C14H24Ag2F4O4S4 [P-1]
functional: r2SCAN+rVV10
effective hole mass along a direction 7° from the a axis: 2.3 m_e
effective mass of holes at 11° to the b-axis: 4.4 m_e
effective mass of holes along c*: 23 m_e